Calculated properties

compound & system & theory & Zr-N distance (bond to the leaving group) [Å] & magnitude of the imaginary frequency [cm-1] \\
\hline
TS2 of Zr–N bond breaking by HCl(aq), Zr(OH)$_{3}$–NHZr(OH)$_{3}$ model cluster of an oxidized Zr nitride surface & 3 further explicit waters, etchant at 1 mol/L, its parts already together, a path on which the metal first binds the new group; at this point: Zr-N breaks & B3LYP-D4/C-PCM & 3.509 & 67 \\